DFT-PBE predicts that B2 KCl (Pm-3m) has a cell length a of 3.818 angstrom, a mass per unit volume of 2.224 g/cm^3, a mean nearest-neighbour distance of 3.306 angstrom and a mean separation ⟨d⟩ between potassium and its 8 closest neighbors of 3.306 angstrom. In experiments on KCl (Fm-3m), the density is 1.98 g/cm³ (specific gravity).
SevenNet-0 (machine-learned potential) predicts that BaO4Sr (Amm2, no. 38) ((1+1) SL) has an E_form of -1.85 eV per atom.
PBE+D3(BJ) gives MoSeTe (P-6m2, no. 187) an E_form of -0.45 eV per atom.
rSCAN predicts that a sheet of PtO2 (two layers, turned 180°, O over a deeper O) has an ionization energy of 7.45 eV.
r²SCAN+D3(BJ) predicts that a sheet of Bi2Te2S (two layers, turned 180°, Te over Te) has a cell length a of 4.240 angstrom, a mean nearest-neighbour distance of 3.015 angstrom, a thickness excluding van der Waals radii of 18.13 angstrom and a distance between the centres of the two layers of 11.08 angstrom.
rigid-ion Morse (force field) gives MgO2Zn (P3m1, no. 156) ((3+3) SL) a volume of 11.8 Å^3/atom.
DFT-PBE predicts that Si4C2SnGe (Pm) (2 + 2 superlattice) has a mass per unit volume of 3.992 g/cm^3, a mean nearest-neighbour distance of 2.058 angstrom, a cell length a of 7.285 angstrom, a unit-cell edge length b of 3.640 angstrom, a length of lattice vector c of 10.28 angstrom and a β (conventional cell) of 90.03 deg.
MACE-MPA-0 (machine-learned potential) predicts that NbO8TaY2 (P2, no. 3) ((1+1) SL) has a B0 of 138 GPa.